DFT results

According to HSE06, Al_Si in Ba2Si (Pnma) has an acceptor ionization energy (0/1-) of 0.25 eV and a (0/1-) charge transition level below the CBM of 0.05 eV.

According to r²SCAN, PaHg (P-6m2) has an electric field gradient V_zz at Hg of -35.9 ×10²¹ V/m², an EFG asymmetry parameter η at the Hg site of 0.00, a Hg NQCC (absolute value) of 335 MHz and a Hg NQR frequency ν_NQR (highest line) of 168 MHz.

At the r²SCAN level, Sc4AuSbO (Cmcm) shows an electric field gradient V_zz at Au of 8.40 ×10²¹ V/m², an EFG asymmetry parameter η at the Au site of 0.13, an Au NQCC (absolute value) of 111 MHz and an Au NQR frequency ν_NQR (highest line) of 55.7 MHz.

According to r²SCAN, CoPt5 (Cmmm) has a 400–700 nm absorption cross section per volume of a sphere in water in the small-particle limit of 11 μm²/μm³ and a 700–1350 nm absorption cross section per volume of a sphere in water in the small-particle limit of 2.5 μm²/μm³.